DFT results

Q: What does HSE06 hybrid DFT give for a silver atom occupying an indium lattice site in InNb6Ta in Pm-3 (site fraction 1/4)?
A: The ΔE_sub is 1.51 eV.

Task: estimate the optB88-vdW result for an indium atom occupying a ruthenium lattice site in B2 AlRu (site fraction 1/16) (remark: doubtful: it includes the strain energy of another functional's geometry).
Answer: ΔE_sub 1.21 eV

Q: What does PET-OMat-S (machine-learned potential) give for a silver atom occupying a copper lattice site (12-fold site) in Al6Cu7 in R-3m (site fraction 1/28)?
A: The ΔE_sub is 0.62 eV.

Task: estimate the DFT (PBEsol) result for a tin atom occupying a gallium lattice site (5-fold site) in CuGa2PtSr in Cmme (site fraction 1/12).
Answer: ΔE_sub -0.15 eV

Task: estimate the PET-OMAD-S (machine-learned potential) result for a hafnium atom occupying a tungsten lattice site in As2W in C2/m (site fraction 1/12).
Answer: ΔE_sub -2.02 eV

Task: estimate the MACE-MPA-0 (machine-learned potential) result for a selenium atom occupying a germanium lattice site in thortveitite-type Ge2O7Sc2 (site fraction 1/8).
Answer: ΔE_sub 4.27 eV

Task: estimate the DFT-LDA result for a niobium atom occupying a tantalum lattice site (6-fold site) in C5SiTa4Zr2 in Pm (site fraction 1/8) (remark: doubtful: it includes the strain energy of another functional's geometry).
Answer: ΔE_sub 0.13 eV

Task: estimate the optPBE-vdW result for Ni substituting for Cu in Ti2CuH2 in I4/mmm (1 in 5) (remark: doubtful: it relaxed to a cell whose proportions differ from the given one's by over 8%).
Answer: ΔE_sub -0.46 eV

Q: What does HSE06 hybrid DFT give for an iodine atom occupying a selenium lattice site in Fr3SeTe in P3 (site fraction 1/6) (remark: doubtful: a missing or small moment may come from starting with too little spin, or none)?
A: The ΔE_sub is 0.12 eV.

Task: estimate the r2SCAN meta-GGA result for a nickel atom occupying a manganese lattice site in GdMn3O12V4 in Im-3 (site fraction 1/6).
Answer: ΔE_sub 2.06 eV

Q: What does SevenNet-l3i5 (machine-learned potential) give for La substituting for Ba (site 2 of 4) in Ba7Al13 in P-3m1 (1 in 14)?
A: The ΔE_sub is -0.68 eV.

Q: What does r2SCAN meta-GGA give for Al substituting for Sn in La3Ag4Sn2Ge2 in C2/m (1 in 6)?
A: The ΔE_sub is 0.62 eV.

Task: estimate the DFT (PBEsol) result for a germanium atom occupying an aluminum lattice site in AlHfRh4Zn2 in P4/mmm (site fraction 1/4).
Answer: ΔE_sub 0.62 eV

Task: estimate the HSE06 hybrid DFT result for a silver atom occupying a gallium lattice site in cubic GaN (site fraction 1/16) (remark: doubtful: it includes the strain energy of another functional's geometry).
Answer: ΔE_sub 6.69 eV

Task: estimate the HSE06 hybrid DFT result for a germanium atom occupying a platinum lattice site in fluorite-type PtSn2 in Fm-3m (site fraction 1/8) (remark: doubtful).
Answer: ΔE_sub 3.11 eV

Q: What does HSE06 hybrid DFT give for a bromine atom occupying a tellurium lattice site (site 3 of 3) in GeSc5Te5 in P-1 (site fraction 1/15)?
A: The ΔE_sub is 0.20 eV.

Task: estimate the r2SCAN+SOC result for Pb substituting for In (site 4 of 4) in In7As5Sb2 in I-4m2 (1 in 14) (remark: doubtful: it includes the strain energy of another functional's geometry).
Answer: ΔE_sub 1.36 eV

Task: estimate the DFT (PBEsol) result for a gallium atom occupying a silicon lattice site (site 10 of 10) in CSi10Sn in Pm (site fraction 1/40).
Answer: ΔE_sub 0.53 eV

Q: What does r2SCAN meta-GGA give for a tantalum atom occupying a niobium lattice site in A15 Nb3Sn (site fraction 1/24) (remark: doubtful: the cells may differ in a second way, such as a distortion that only some of them made, so their differences needn't come from the stated change)?
A: The ΔE_sub is 0.15 eV.

Q: What does r2SCAN meta-GGA give for a selenium atom occupying a tellurium lattice site in In3Te3Y10 in P-62m (site fraction 1/6)?
A: The ΔE_sub is -0.30 eV.

Q: What does r2SCAN meta-GGA give for N substituting for C in GeSiCSn in I212121 (1 in 8)?
A: The ΔE_sub is -0.57 eV.

Task: estimate the r2SCAN meta-GGA result for a tin atom occupying an aluminum lattice site in AlNi5 in Cmmm (site fraction 1/6) (remark: doubtful: it includes the strain energy of another functional's geometry).
Answer: ΔE_sub 1.49 eV

Task: estimate the DFT (PBEsol) result for Br substituting for Te (next to 4 Cd) in MgCd5S4Te2 in P3m1 (1 in 8).
Answer: ΔE_sub -0.21 eV

Q: What does r2SCAN+D3(BJ)-ATM give for a sulfur atom occupying an oxygen lattice site (site 1 of 2) in hexagonal BaO3Ti in P6_3/mmc (site fraction 1/18)?
A: The ΔE_sub is 3.56 eV.